Computed values

a-Ga2O3, Ga atom (bonded to 4 O; 3.84 Å from the defect) at interstitial H (charge -1; as a hydroxyl; nearest metals Ga at 2.4 Å, Ga at 2.4 Å, Ga at 2.8 Å, Ga at 3.0 Å and Ga at 3.3 Å) by r2SCAN meta-GGA (remark: not checked against measurements; a learned potential made the glass; metals trap two of the electrons, and in HSE06 such forms are almost never as stable as charge +1; includes a lasting rearrangement of the glass; without the cell's charged background, about 0.2 eV higher per unit of positive charge; with the core hole its sign may differ) => initial-state Ga 1s binding-energy shift (relative to its element's mean in the defect-free film) 0.09 eV, initial-state Ga 1s binding-energy shift (relative to the same atom without the defect) 0.02 eV
amorphous gallium-zinc oxide (5:1 Ga:Zn), Ga atom (bonded to 5 O; 3.89 Å from the defect) at an O vacancy holding one H (charge -1; as H on metal; the missing O was bonded to 2 Ga and 2 Zn; nearest metals Ga at 1.4 Å, Ga at 1.7 Å, Ga at 2.1 Å, Ga at 3.0 Å and Ga at 3.6 Å) by r2SCAN meta-GGA (remark: not checked against measurements; a learned potential made the glass; metals trap two of the electrons, and in HSE06 such forms are almost never as stable as charge +1; without the cell's charged background, about 0.2 eV higher per unit of positive charge; with the core hole its sign may differ) => initial-state Ga 1s binding-energy shift (relative to its element's mean in the defect-free film) -0.01 eV, initial-state Ga 1s binding-energy shift (relative to the same atom without the defect) 0.24 eV
amorphous In-Ga-Zn oxide (In:Ga:Zn = 3:1:2), Ga atom (bonded to 4 O; 3.16 Å from the defect) at interstitial H (charge +1; as a hydroxyl; nearest metals Zn at 2.4 Å, In at 2.5 Å, In at 2.7 Å, Ga at 3.0 Å and In at 3.0 Å) by r2SCAN meta-GGA (remark: not checked against measurements; a learned potential made the glass; without the cell's charged background, about 0.2 eV higher per unit of positive charge; with the core hole its sign may differ) => initial-state Ga 1s binding-energy shift (relative to its element's mean in the defect-free film) 0.01 eV, initial-state Ga 1s binding-energy shift (relative to the same atom without the defect) 0.07 eV
amorphous In-Ga-Zn oxide (In:Ga:Zn = 1:1:2), Ga atom (bonded to 4 O; 3.05 Å from the defect) at interstitial H (charge -1; as H on metal; nearest metals Zn at 1.7 Å, In at 2.0 Å, Zn at 2.5 Å, Ga at 3.1 Å and Zn at 3.1 Å) by r2SCAN meta-GGA (remark: not checked against measurements; a learned potential made the glass; usually not the lowest form at this charge; without the cell's charged background, about 0.2 eV higher per unit of positive charge; with the core hole its sign may differ) => initial-state Ga 1s binding-energy shift (relative to its element's mean in the defect-free film) -0.44 eV, initial-state Ga 1s binding-energy shift (relative to the same atom without the defect) -0.10 eV
a-InGaZnO4, Ga atom (bonded to 4 O; 3.68 Å from the defect) at interstitial H (charge -1; as H on metal; nearest metals Ga at 1.6 Å, Zn at 1.7 Å, In at 2.9 Å, Zn at 3.0 Å and Zn at 3.5 Å) by r2SCAN meta-GGA (remark: not checked against measurements; a learned potential made the glass; usually not the lowest form at this charge; includes a lasting rearrangement of the glass; without the cell's charged background, about 0.2 eV higher per unit of positive charge; with the core hole its sign may differ) => initial-state Ga 1s binding-energy shift (relative to its element's mean in the defect-free film) 0.20 eV, initial-state Ga 1s binding-energy shift (relative to the same atom without the defect) 0.26 eV
amorphous indium-gallium oxide (3:1 In:Ga), Ga atom (bonded to 4 O; 3.82 Å from the defect) at an O vacancy (charge 0; the missing O was bonded to 2 In and 1 Ga; nearest metals Ga at 1.6 Å, In at 2.2 Å, In at 2.6 Å, Ga at 3.0 Å and In at 3.6 Å) by r2SCAN meta-GGA (remark: not checked against measurements; a learned potential made the glass; with the core hole its sign may differ) => initial-state Ga 1s binding-energy shift (relative to its element's mean in the defect-free film) -0.07 eV, initial-state Ga 1s binding-energy shift (relative to the same atom without the defect) 0.01 eV
amorphous gallium-zinc oxide (2:1 Ga:Zn), Ga atom (bonded to 4 O; 3.62 Å from the defect) at an O vacancy holding two H (charge +2; as one H on metal and a hydroxyl; the missing O was bonded to 3 Ga; nearest metals Ga at 1.6 Å, Ga at 2.0 Å, Ga at 2.3 Å, Zn at 3.1 Å and Ga at 3.2 Å) by r2SCAN meta-GGA (remark: not checked against measurements; a learned potential made the glass; without the cell's charged background, about 0.2 eV higher per unit of positive charge; with the core hole its sign may differ) => initial-state Ga 1s binding-energy shift (relative to its element's mean in the defect-free film) -0.17 eV, initial-state Ga 1s binding-energy shift (relative to the same atom without the defect) 0.03 eV
a-In–Ga–Zn–O with cation ratio In:Ga:Zn = 1:3:6, Ga atom (bonded to 5 O; 2.33 Å from the defect) at interstitial H (charge +1; as a hydroxyl; nearest metals Ga at 2.3 Å, Zn at 2.5 Å, In at 2.6 Å, In at 2.9 Å and Ga at 2.9 Å) by r2SCAN meta-GGA (remark: not checked against measurements; a learned potential made the glass; without the cell's charged background, about 0.2 eV higher per unit of positive charge; with the core hole its sign may differ) => initial-state Ga 1s binding-energy shift (relative to its element's mean in the defect-free film) -0.06 eV, initial-state Ga 1s binding-energy shift (relative to the same atom without the defect) 0.20 eV
a-In–Ga–Zn–O with cation ratio In:Ga:Zn = 4:1:1, Ga atom (bonded to 4 O; 2.99 Å from the defect) at an O vacancy holding two H (charge 0; as two H on metals; the missing O was bonded to 2 In, 1 Ga and 1 Zn; nearest metals Ga at 2.0 Å, In at 2.4 Å, Zn at 2.4 Å, In at 2.5 Å and In at 3.2 Å) by r2SCAN meta-GGA (remark: not checked against measurements; a learned potential made the glass; with the core hole its sign may differ) => initial-state Ga 1s binding-energy shift (relative to its element's mean in the defect-free film) 0.10 eV, initial-state Ga 1s binding-energy shift (relative to the same atom without the defect) 0.08 eV
amorphous In-Ga-Zn oxide (In:Ga:Zn = 10:1:1), Ga atom (bonded to 4 O and 1 H; to 5 O without the defect; 1.75 Å from the defect) at an O vacancy holding two H (charge 0; as two H on metals; the missing O was bonded to 2 In, 1 Ga and 1 Zn; nearest metals Ga at 2.2 Å, Zn at 2.2 Å, In at 2.2 Å, In at 2.3 Å and In at 3.6 Å) by r2SCAN meta-GGA (remark: not checked against measurements; a learned potential made the glass; with the core hole its sign may differ) => initial-state Ga 1s binding-energy shift (relative to its element's mean in the defect-free film) -0.07 eV, initial-state Ga 1s binding-energy shift (relative to the same atom without the defect) 0.04 eV
amorphous In-Ga-Zn oxide (In:Ga:Zn = 2:1:2), Ga atom (bonded to 4 O; 3.70 Å from the defect) at interstitial H (charge -1; as H on metal; nearest metals Zn at 1.7 Å, In at 1.8 Å, In at 2.4 Å, In at 3.1 Å and Zn at 3.6 Å) by r2SCAN meta-GGA (remark: not checked against measurements; a learned potential made the glass; usually not the lowest form at this charge; without the cell's charged background, about 0.2 eV higher per unit of positive charge; with the core hole its sign may differ) => initial-state Ga 1s binding-energy shift (relative to its element's mean in the defect-free film) 0.39 eV, initial-state Ga 1s binding-energy shift (relative to the same atom without the defect) 0.13 eV
a-In–Ga–Zn–O with cation ratio In:Ga:Zn = 1:3:2, Ga atom (bonded to 4 O; 3.25 Å from the defect) at an O vacancy (charge +2; the missing O was bonded to 2 In and 1 Ga; nearest metals Ga at 2.0 Å, Ga at 2.4 Å, In at 2.4 Å, In at 3.0 Å and Ga at 3.0 Å) by r2SCAN meta-GGA (remark: not checked against measurements; a learned potential made the glass; includes a lasting rearrangement of the glass; without the cell's charged background, about 0.2 eV higher per unit of positive charge; with the core hole its sign may differ) => initial-state Ga 1s binding-energy shift (relative to its element's mean in the defect-free film) 0.18 eV, initial-state Ga 1s binding-energy shift (relative to the same atom without the defect) 0.19 eV
amorphous In-Ga-Zn oxide (In:Ga:Zn = 1:2:1), Ga atom (bonded to 4 O; 3.56 Å from the defect) at interstitial H (charge -1; as a hydroxyl; nearest metals Zn at 2.3 Å, Zn at 2.4 Å, Ga at 2.5 Å, In at 2.7 Å and In at 3.0 Å) by r2SCAN meta-GGA (remark: not checked against measurements; a learned potential made the glass; metals trap two of the electrons, and in HSE06 such forms are almost never as stable as charge +1; without the cell's charged background, about 0.2 eV higher per unit of positive charge; with the core hole its sign may differ) => initial-state Ga 1s binding-energy shift (relative to its element's mean in the defect-free film) -0.11 eV, initial-state Ga 1s binding-energy shift (relative to the same atom without the defect) -0.01 eV
a-In–Ga–Zn–O with cation ratio In:Ga:Zn = 4:2:3, Ga atom (with a share of the trapped electrons; neighbours O at 1.85, 1.85 and 1.87 Å; nearest metal In at 2.57 Å; 2.69 Å from the defect) at interstitial H (charge -1; as a hydroxyl; nearest metals Zn at 2.4 Å, Zn at 2.6 Å, Ga at 2.7 Å, In at 2.8 Å and In at 2.8 Å) by r2SCAN meta-GGA (remark: not checked against measurements; a learned potential made the glass; metals trap two of the electrons, and in HSE06 such forms are almost never as stable as charge +1; without the cell's charged background, about 0.2 eV higher per unit of positive charge; with the core hole its sign may differ) => initial-state Ga 1s binding-energy shift (relative to its element's mean in the defect-free film) -0.07 eV, initial-state Ga 1s binding-energy shift (relative to the same atom without the defect) -0.29 eV
amorphous indium-gallium oxide (1:5 In:Ga), Ga atom (bonded to 4 O; 3.41 Å from the defect) at an O vacancy (charge 0; the missing O was bonded to 3 Ga; nearest metals Ga at 1.5 Å, Ga at 1.6 Å, Ga at 2.3 Å, In at 3.1 Å and Ga at 3.4 Å) by r2SCAN meta-GGA (remark: not checked against measurements; a learned potential made the glass; with the core hole its sign may differ) => initial-state Ga 1s binding-energy shift (relative to its element's mean in the defect-free film) 0.12 eV, initial-state Ga 1s binding-energy shift (relative to the same atom without the defect) 0.17 eV
amorphous gallium-zinc oxide (1:2 Ga:Zn), Ga atom (bonded to 4 O; 3.11 Å from the defect) at an O vacancy (charge +2; the missing O was bonded to 4 Zn; nearest metals Zn at 2.2 Å, Zn at 2.6 Å, Zn at 3.0 Å, Ga at 3.1 Å and Zn at 3.2 Å) by r2SCAN meta-GGA (remark: not checked against measurements; a learned potential made the glass; without the cell's charged background, about 0.2 eV higher per unit of positive charge; with the core hole its sign may differ) => initial-state Ga 1s binding-energy shift (relative to its element's mean in the defect-free film) 0.37 eV, initial-state Ga 1s binding-energy shift (relative to the same atom without the defect) -0.04 eV